Simulation summary

## TiZrGe2 (P-6m2, no. 187), (11-20) face, thickness t = 4.0 Å
PBEsol results
remark: doubtful: it includes the strain energy of another functional's geometry
surface energy γ: 1.86 J/m^2

## Li2AuSn (F-43m), (110) surface, 9.1 Å film
PBEsol results
surface energy γ: 0.80 J/m^2